Calculated properties

AlLaSn (space group P6_3/mmc) by SevenNet-0 (machine-learned potential) (remark: without LO-TO splitting) => highest optical phonon frequency at Γ 291 cm-1
Nb6IrAl (space group Pm-3) by hybrid DFT (HSE06) => enthalpy of formation -0.42 eV per atom
In2TiF6 (space group C2/m) by PET-MAD-S 1.6 (machine-learned potential) (remark: without LO-TO splitting) => highest optical phonon frequency at Γ 582 cm-1
BaSnS3 (space group C2/m) by hybrid DFT (HSE06) => calculated band gap Eg 1.63 eV
K2CdTe2 (space group Ibam) by DFT (PBEsol) (remark: without LO-TO splitting) => highest optical phonon frequency at Γ 160 cm-1
NICl (space group P-1) by PET-OMat-S+D3(BJ) (machine-learned potential) => largest normal-mode wavenumber at the simulation cell's Brillouin-zone center 2417 cm-1
Na2AgI3 (space group Immm) by DFT-LDA (remark: doubtful: it includes the strain energy of another functional's geometry) => enthalpy of formation -1.11 eV per atom
Mo2Ag2Cu (space group I4mm) by DFT (PBEsol) => incompressibility 191 GPa
ScSi2 (space group I41/amd) by DFT (PBEsol) => DOS within ~0.2 eV of EF 0.401 states/eV per atom, Drude plasma energy ħω_p averaged over directions 4.865 eV, Drude plasma frequency for light polarized in the basal plane 3.892 eV, ħω_p,c 6.381 eV, directionally averaged resistivity–mean free path product 13.84 10⁻¹⁶ Ω m², basal-plane resistivity scaling figure of merit (ρ0λ) 19.39 10⁻¹⁶ Ω m²
V2MoFe (space group Fm-3m) by r²SCAN-L => calculated band gap Eg 0.00 eV
K6Hg3O (space group C2/m) by optPBE-vdW => volume per atom 38.3 Å³ per atom
Mg2ZnC3N6 (space group C2/m), P = 16 GPa by DFT (PBEsol) => wavenumber of the lowest-lying optical phonon at the Brillouin zone centre (negative if imaginary) 153.6 cm-1, one-third of the trace of the high-frequency dielectric tensor 4.212, direction-averaged n(0) 2.052
Ti3Zn2Al (space group P4/mmm) by LDA (VWN) => DOS within ~0.2 eV of EF 1.011 states/eV per atom
Cs2AgBr (space group R3m) by MACE-MPA-0 (machine-learned potential) => c44 4.47 GPa, isotropic Poisson ratio (VRH) 0.323, longitudinal sound speed in the polycrystalline material 1.731 km/s, polycrystalline shear wave velocity 0.885 km/s, Debye temperature from elastic constants 78.20 K
ordered Hg0.25Mg0.75Se (space group P-43m) by r²SCAN-L => hole effective mass (harmonic mean over directions) 0.437 m_e
copper aluminum oxide (space group R-3m) by DFT (PBEsol) => median optical excitation energy 6.583 eV
ordered AgIn0.5Ga0.5Te2 (space group I-42m) by PET-OMat-S (machine-learned potential) (remark: without LO-TO splitting) => highest optical phonon frequency at Γ 192 cm-1
ordered Ba0.5Sr0.5Ga2O4 (space group P-31m) by DFT (r2SCAN) => calculated lowest direct band-gap energy E_dir 3.510 eV
Cd4SnSe5 (space group I4/mmm), ε_[110] = -1%, uniaxial by DFT (r2SCAN) (remark: without LO-TO splitting) => highest optical phonon frequency at Γ 164 cm-1
RuIr (space group P3m1) by r²SCAN-L => DOS within ~0.2 eV of EF 0.903 states/eV per atom
ordered Pb2TeBr1.5Cl0.5 (space group Cm) by rVV10 => volume per atom 34.9 Å³ per atom
MnRuNiAl (space group F-43m) by DFT (PBEsol) => DOS within ~0.2 eV of EF 0.665 states/eV per atom, avg. Fermi velocity vF 1.601 10⁵ m/s, spin polarization near EF 72.05 %, Hill-averaged shear modulus GH 98.22 GPa, E_VRH 254.1 GPa, c11 286.9 GPa
CuAl7 (space group P-1) by hybrid DFT (HSE06) (remark: doubtful: it includes the strain energy of another functional's geometry) => enthalpy of formation -0.01 eV per atom
Ba2RhPd (space group R3m) by hybrid DFT (HSE06) (remark: without LO-TO splitting) => highest optical phonon frequency at Γ 207 cm-1
Ba2TlInSb2 (space group Cm) by DFT (PBEsol) (remark: doubtful) => one-third of the trace of the high-frequency dielectric tensor 15.23, direction-averaged n(0) 3.902
Ti2PtPd3 (space group Pmm2) by DFT (PBEsol) => incompressibility 198 GPa
ordered Cd0.25Zn0.75Te0.25Se0.75 (space group Pm) by BEEF-vdW => wavenumber of the lowest-lying optical phonon at the Brillouin zone centre (negative if imaginary) 41.70 cm-1
Be3Zn5S7Se (space group P3m1) by hybrid DFT (HSE06) => calculated lowest direct band-gap energy E_dir 3.161 eV
hafnium trisulfide (space group P2_1/m), ε_[100] = +1%, uniaxial by rVV10 (remark: without LO-TO splitting) => highest optical phonon frequency at Γ 492 cm-1; vs lab value: unstrained HfS3 (P21/m): highest zone-centre phonon 524 cm⁻¹ (298 K, Ag mode, Raman)
ZrTaSn (space group P4/nmm) by PET-MAD-S 1.6 (machine-learned potential) => c11 124.0 GPa, c12 155.5 GPa, c13 82.44 GPa, c33 241.9 GPa, c44 48.09 GPa
ZnInGa (space group P4/nmm) by DFT (r2SCAN) => DOS within ~0.2 eV of EF 0.372 states/eV per atom
HfZnAl2 (space group I4/mmm) by DFT (PBEsol) => wavenumber of the lowest-lying optical phonon at the Brillouin zone centre (negative if imaginary) 44.03 cm-1